Simulation summary

With r2SCAN, we obtain for α″-Fe8N a volume of 11.2 Å³ per atom. Calculations on Se-site Sb (site 2 of 3) in a sheet of Nb2CuSe6 (1 out of 18) with BLYP (remark: doubtful) yield a work function φ of 5.00 eV. With AM05, we obtain for Zr-site Nb in tetragonal GaIn2Zr in P4/mmm (1 out of 8) a near-Fermi-level density of states (DOS, window half-width ≈ 0.4 eV) of 0.443 states/eV per atom. Calculations on monoclinic AgMo4Nb2Ti in C2/m with r2SCAN (remark: doubtful: the average over energy may be far from the value at the Fermi level itself, and can even change the other way) yield a near-Fermi-level density of states (DOS, window half-width ≈ 0.4 eV) of 0.980 states/eV per atom. Calculations on a neutral Se vacancy defect (next to 1 Ga and 2 In) in a sheet of Ga3InSe3S (32-atom cell, μi = μi(pure element)) with HSE06 (remark: doubtful: it includes the strain energy of another functional's geometry) yield a formation energy of 2.03 eV. Calculations on the (100) surface of FrNa2AsS4 in I-42m (3.6 Å film) with HSE06 yield a calculated Eg (direct) of 3.026 eV. Calculations on a neutral Tl vacancy defect in rhombohedral TiTl2LiCl6 in R-3 (40-atom cell, μi = μi(pure element)) with MS-B86bl (remark: doubtful: it includes the strain energy of another functional's geometry) yield a formation energy of -0.22 eV. Calculations on a tetragonal Al2CuAgS4(100) slab in I-42m (8.0 Å thick film) with HSE06 (remark: doubtful: it includes the strain energy of another functional's geometry) yield a γ_surf of 1.17 J/m².